Simulation summary

GaN, Nb_Ga, orientation-averaged, 1E20 defects/cm3, defect charge +1 e, 1 unpaired e⁻, free-carrier scattering not included by HSE06 (partly with r2SCAN force constants) + T-matrix and Boltzmann transport (remark: the same calculation in r2SCAN missed its lab check on dopants that give free carriers; the defect's scattering is probably a little low; leaves out scattering by the defect's spin or reorientation; from a small supercell, whose images affect the defect strongly) -> drop in κ_lat at T = 300 K 56 %, extra thermal resistivity at T = 300 K 5.2 m K/kW
AlN, W_Al, orientation-averaged, 1E20 defects/cm3, defect charge +2 e, 1 unpaired e⁻, free-carrier scattering not included by r2SCAN + T-matrix and Boltzmann transport (remark: this method missed its lab check on dopants that give free carriers; the defect's scattering is probably a little low; leaves out scattering by the defect's spin or reorientation; the force constants are rough) -> drop in κ_lat at T = 300 K 74 %, extra thermal resistivity at T = 300 K 8.1 m K/kW
ZnInGaO4 (space group #160), Pt_Ga, ordered model, q = 0, 1 unpaired electron(s), 1×10²⁰ cm⁻³ defects, direction-averaged by PBEsol (partly with r2SCAN force constants) + T-matrix and Boltzmann transport (remark: the same calculation in r2SCAN missed its lab check; leaves out scattering by the defect's spin or reorientation; the real, disordered material conducts heat much less well; probably a little high, from the phonon mesh) -> drop in κ_lat at T = 300 K 36 %, extra thermal resistivity at T = 300 K 24 m K/kW
α-Al2O3, As_O, neutral defect, S = 1/2, concentration 1 × 10²⁰ cm⁻³, directionally averaged by HSE06 (partly with r2SCAN force constants) + T-matrix and Boltzmann transport (remark: the same calculation in r2SCAN missed its lab check; leaves out scattering by the defect's spin or reorientation) -> drop in κ_lat at T = 300 K 34 %, extra thermal resistivity at T = 300 K 14 m K/kW
AlSb (space group F-43m), Na on Al's site, charge -2, no free-carrier scattering, 1e20 defects/cm³ by r2SCAN + T-matrix and Boltzmann transport (remark: this method missed its lab check on dopants that give free carriers; the defect's scattering is probably a little low) -> drop in κ_lat at T = 300 K 73 %, extra thermal resistivity at T = 300 K 43 m K/kW
cubic diamond (C), W_C, charge state -1, 1 unpaired electron, free-carrier scattering neglected, defect concentration 1 × 10²⁰ cm⁻³ by r2SCAN + T-matrix and Boltzmann transport (remark: this method missed its lab check on dopants that give free carriers; leaves out scattering by the defect's spin or reorientation; rough, as its electronic state depends on the k-points; the force constants are rough) -> drop in κ_lat at T = 300 K 84 %, extra thermal resistivity at T = 300 K 2.3 m K/kW
α-Ga2O3, P_O, charge state +5, off-site P (interstitial–vacancy-like), free-carrier scattering neglected, defect concentration 1×10²⁰ cm⁻³, directionally averaged by HSE06 (partly with r2SCAN force constants) + T-matrix and Boltzmann transport (remark: the same calculation in r2SCAN missed its lab check on dopants that give free carriers; the defect's scattering is probably a little low) -> drop in κ_lat at T = 300 K 37 %, extra thermal resistivity at T = 300 K 40 m K/kW
m-ZrO2, Si_Zr, isotropic average, 1×10²⁰ cm⁻³ neutral defects, Si displaced from the lattice site after relaxation by HSE06 (partly with r2SCAN force constants) + T-matrix and Boltzmann transport (remark: the same calculation in r2SCAN missed its lab check; the host's anharmonic force constants fit less well than usual) -> drop in κ_lat at T = 300 K 20 %, extra thermal resistivity at T = 300 K 24 m K/kW
rutile SnO2, Se_O, isotropic average, 1×10²⁰ cm⁻³ neutral defects, Se displaced from the lattice site after relaxation by PBEsol (partly with r2SCAN force constants) + T-matrix and Boltzmann transport (remark: the same calculation in r2SCAN missed its lab check) -> drop in κ_lat at T = 300 K 32 %, extra thermal resistivity at T = 300 K 12 m K/kW